Simulation summary

A neutral H interstitial in Ca2AuO2Br (R-3m) (24-atom cell) was studied in HSE06 (remark: doubtful: a missing or small moment may come from starting with too little spin, or none), where its computed max. energy gap near E$_{F}$ equals 1.641 eV, its computed energy gap between occupied and unoccupied states equals 0.000 eV, its total magnetization of the cell equals 0.000 μB and its maximum atom-resolved spin moment equals 0.000 μB. Within PBEsol, FeCo$_{14}$Ge (P4/mmm) is found to have a unit cell dimension a of 4.916 Å and a c-axis lattice parameter of 7.001 Å.